Calculated properties

| Compound | Space group | Case | Method | ε(0) | experimental value |
|---|---|---|---|---|---|
| ordered Ga₀.₅Al₀.₅N | Cm | under uniaxial strain of +2.25% in the [100] direction | r²SCAN | 9.1 | - |
| strontia | P6₃/mmc | starting prototype: wurtzite | r²SCAN | 9.3 | SrO (cubic, Fm-3m): static permittivity 13.3 |